At the HSE level, a W_Hf-Ca_Hf pair in monoclinic hafnium dioxide in P21/c (charge +1, spin 1/2, about C1 symmetry, nucleus: W with 7 O at 1.81 to 2.30 Å, part of the defect, 3.76 Å from the atom with the most spin) (remark: transition-metal guests' couplings missed their lab check; this charge is never the stable one; the PAW potential made test molecules' isotropic parts too large; the isotropic part lacks core polarization; in a test radical the isotropic part was over 25% off the all-electron value) shows a ¹⁸³W hyperfine tensor principal value of smallest magnitude of -0.22 MHz, a ¹⁸³W hyperfine tensor principal value of intermediate magnitude of -0.34 MHz and an A(¹⁸³W) principal value (largest in magnitude) of -0.47 MHz.